LAK on r2SCAN geometries run on low-density amorphous InGaZnO4 (5.53 g/cm³), O atom (neighbours Ga at 1.85 Å (which has 4 O), Ga at 1.86 Å (4 O), In at 2.21 Å (5 O); 2.96 Å from the defect) at an O vacancy holding one H (charge +1; as H on metal; the missing O was bonded to 2 In and 1 Ga; nearest metals Ga at 2.0 Å, In at 2.1 Å, In at 2.7 Å, Ga at 3.0 Å and Zn at 3.3 Å) (remark: such values missed their lab check; a learned potential made the glass) finished: ¹⁷O NMR quadrupolar coupling parameter C_Q = 4.18 MHz, η (EFG) = 0.72
r²SCAN run on SiO2 [No. 152], low-quartz structure, uniaxial strain ⊥ (0001), laterally clamped finished: volume strain ε_V in tension at ε = 1.2% = 1.2 %, volume strain ε_V in tension at ε = 3% = 3.0 %, volume strain ε_V in tension at ε = 6% = 6.0 %, volume strain ε_V in tension at ε = 9% = 9.0 %, volume strain ε_V in tension at ε = 12% = 12.0 %, volume strain ε_V in tension at ε = 13.5% = 13.5 %